Simulation summary

## AgCuAs2O6 (C2/c)
r²SCAN results
mean Ag on-site force constant: 54 N/m
mean Cu on-site force constant: 110 N/m
mean As on-site force constant: 691 N/m
mean O on-site force constant: 241 N/m

## BaAgScSe3 (Cmcm)
r2SCAN+rVV10 results
mean Ag on-site force constant: 81 N/m
mean Ba on-site force constant: 62 N/m
mean Sc on-site force constant: 75 N/m
mean Se on-site force constant: 96 N/m

## MnAlSi (Pnma)
r²SCAN results
mean Mn on-site force constant: 278 N/m
mean Al on-site force constant: 212 N/m
mean Si on-site force constant: 189 N/m

## NbMnSi (P-62m)
r²SCAN results
mean Nb on-site force constant: 205 N/m
mean Mn on-site force constant: 177 N/m
mean Si on-site force constant: 214 N/m

## perovskite SmCrO3
r2SCAN+U results
mean Sm on-site force constant: 218 N/m
mean Cr on-site force constant: 373 N/m
mean O on-site force constant: 203 N/m

## MgMnF6 (R-3)
r2SCAN+U results
mean Mg on-site force constant: 170 N/m
mean Mn on-site force constant: 669 N/m
mean F on-site force constant: 161 N/m

## Ag3CuF8 (R-3m)
r²SCAN results
mean Ag on-site force constant: 149 N/m
mean Cu on-site force constant: 345 N/m
mean F on-site force constant: 91 N/m

## MnPdO4 (C2/m)
r2SCAN+U+rVV10 results
mean Mn on-site force constant: 420 N/m
mean Pd on-site force constant: 622 N/m
mean O on-site force constant: 247 N/m

## TiW (Cmmm)
r²SCAN results
mean Ti on-site force constant: 133 N/m
mean W on-site force constant: 197 N/m

## BiGaRuO6 (P42nm)
r²SCAN results
mean Bi on-site force constant: 360 N/m
mean Ga on-site force constant: 213 N/m
mean Ru on-site force constant: 531 N/m
mean O on-site force constant: 208 N/m

## MgGa2Se2S2 (R-3m)
r2SCAN+rVV10 results
mean Mg on-site force constant: 91 N/m
mean Ga on-site force constant: 170 N/m
mean Se on-site force constant: 132 N/m
mean S on-site force constant: 144 N/m

## PrCuAl3 (I4mm)
r²SCAN results
mean Pr on-site force constant: 116 N/m
mean Cu on-site force constant: 116 N/m
mean Al on-site force constant: 110 N/m

## ScWN3 (P21/m)
r²SCAN results
mean Sc on-site force constant: 208 N/m
mean W on-site force constant: 685 N/m
mean N on-site force constant: 288 N/m

## GaCrWO6 (P4_2nm)
r2SCAN+U results
mean Ga on-site force constant: 250 N/m
mean Cr on-site force constant: 351 N/m
mean W on-site force constant: 577 N/m
mean O on-site force constant: 251 N/m

## Ca5Ge3 (I4/mcm)
r²SCAN results
mean Ca on-site force constant: 62 N/m
mean Ge on-site force constant: 77 N/m

## Cu2HgSiSe4 (I-42m)
r²SCAN results
mean Cu on-site force constant: 60 N/m
mean Hg on-site force constant: 62 N/m
mean Si on-site force constant: 213 N/m
mean Se on-site force constant: 138 N/m

## KNa2AuO2 (Pnnm)
r²SCAN results
mean K on-site force constant: 42 N/m
mean Na on-site force constant: 63 N/m
mean Au on-site force constant: 210 N/m
mean O on-site force constant: 148 N/m

## K2Pt(CN)4 (Pccn)
r²SCAN results
mean K on-site force constant: 32 N/m
mean Pt on-site force constant: 429 N/m
mean C on-site force constant: 741 N/m
mean N on-site force constant: 622 N/m

## SrCu2F8 (I-4)
r²SCAN results
mean Sr on-site force constant: 89 N/m
mean Cu on-site force constant: 539 N/m
mean F on-site force constant: 153 N/m

## Sr3CaSn4O12 (Pm)
r²SCAN results
mean Sr on-site force constant: 126 N/m
mean Ca on-site force constant: 97 N/m
mean Sn on-site force constant: 425 N/m
mean O on-site force constant: 185 N/m

## Mg3ZnS4 (P-43m)
r²SCAN results
mean Mg on-site force constant: 116 N/m
mean Zn on-site force constant: 100 N/m
mean S on-site force constant: 134 N/m

## Ag2CdSiTe4 (I-42m)
r2SCAN+rVV10 results
mean Ag on-site force constant: 57 N/m
mean Cd on-site force constant: 66 N/m
mean Si on-site force constant: 170 N/m
mean Te on-site force constant: 117 N/m

## rock-salt MnO (Fm-3m)
r2SCAN+U results
mean Mn on-site force constant: 128 N/m
mean O on-site force constant: 121 N/m

## KPrO2 (R-3m)
r²SCAN results
mean K on-site force constant: 44 N/m
mean Pr on-site force constant: 204 N/m
mean O on-site force constant: 107 N/m